Computed values

[r2SCAN] Sr₃Au₂Zn₉ (Immm, orthorhombic): real part of the relative permittivity at 633 nm = -11, imaginary permittivity ε″ at 633 nm = 15
[r²SCAN+rVV10] BaAu₆Bi₂ (Immm, orthorhombic): real part of the relative permittivity at 633 nm = -2.5, imaginary permittivity ε″ at 633 nm = 24
[r2SCAN] Ca₂Rh₃Ir₂B₄ (Fmmm, orthorhombic): real part of the relative permittivity at 633 nm = 2.9, imaginary permittivity ε″ at 633 nm = 19
[r2SCAN] Mg₂Ag₂Al (Immm, orthorhombic): real part of the relative permittivity at 633 nm = -4.4, imaginary permittivity ε″ at 633 nm = 16
[r2SCAN] Y₂CuGe₃ (Fmmm, orthorhombic): real part of the relative permittivity at 633 nm = 4.5, imaginary permittivity ε″ at 633 nm = 28
[r2SCAN] Ca₂RuPtSn₄ (Amm2, orthorhombic): real part of the relative permittivity at 633 nm = 4.9, imaginary permittivity ε″ at 633 nm = 15
[r2SCAN] HfCo₄Sn (F4̄3m, cubic): real part of the relative permittivity at 633 nm = -0.29, imaginary permittivity ε″ at 633 nm = 35
[r2SCAN] Ni₈PtP₂ (Cm, monoclinic): real part of the relative permittivity at 633 nm = -6.8, imaginary permittivity ε″ at 633 nm = 20
[r2SCAN] Au₉Sn (C2/m, monoclinic): real part of the relative permittivity at 633 nm = -15, imaginary permittivity ε″ at 633 nm = 8.1
[r2SCAN] Ti₂Rh (Cmcm, orthorhombic): real part of the relative permittivity at 633 nm = -5.9, imaginary permittivity ε″ at 633 nm = 25
[r2SCAN] YTaRu₂ (P4/mmm, tetragonal): real part of the relative permittivity at 633 nm = 8.3, imaginary permittivity ε″ at 633 nm = 23
[r²SCAN+rVV10] Pt2IrSe6 (C2/m): real part of the relative permittivity at 633 nm = 12, imaginary permittivity ε″ at 633 nm = 12
[r2SCAN] Zr6CoSi2 (P-62m): real part of the relative permittivity at 633 nm = -0.76, imaginary permittivity ε″ at 633 nm = 18
[r2SCAN] YSc₅Ni₆ (Cmmm, orthorhombic): real part of the relative permittivity at 633 nm = -1.0, imaginary permittivity ε″ at 633 nm = 7.3
[r2SCAN] Sr₂Cu₄AuAs₃ (P4̄m2, tetragonal): real part of the relative permittivity at 633 nm = 0.17, imaginary permittivity ε″ at 633 nm = 17
[r2SCAN] Ca₂Cu₂Ga₃ (C2/m, monoclinic): real part of the relative permittivity at 633 nm = -6.5, imaginary permittivity ε″ at 633 nm = 22
[r2SCAN] Ca₂Ir₄Ge₃Si (P4̄m2, tetragonal): real part of the relative permittivity at 633 nm = -4.0, imaginary permittivity ε″ at 633 nm = 15
[r2SCAN] LaNiRhP₂ (P4/nmm, tetragonal): real part of the relative permittivity at 633 nm = 8.1, imaginary permittivity ε″ at 633 nm = 20
[r2SCAN] NbAu₈Al₂ (C2/m, monoclinic): real part of the relative permittivity at 633 nm = -8.1, imaginary permittivity ε″ at 633 nm = 24
[r2SCAN] Hf₆RhIr₅ (C2/m, monoclinic): real part of the relative permittivity at 633 nm = 6.5, imaginary permittivity ε″ at 633 nm = 21
[r2SCAN] La3Au2Zn2Ge4 (Immm): real part of the relative permittivity at 633 nm = 6.4, imaginary permittivity ε″ at 633 nm = 20
[r2SCAN] Gd₃CCl₃ (I4₁32, cubic): real part of the relative permittivity at 633 nm = 1.8, imaginary permittivity ε″ at 633 nm = 3.9
[r2SCAN] Ca₂LaGa₆ (P6/mmm, hexagonal): real part of the relative permittivity at 633 nm = -1.0, imaginary permittivity ε″ at 633 nm = 17
[r2SCAN] CaMg2In2 (I4/mmm): real part of the relative permittivity at 633 nm = -13, imaginary permittivity ε″ at 633 nm = 17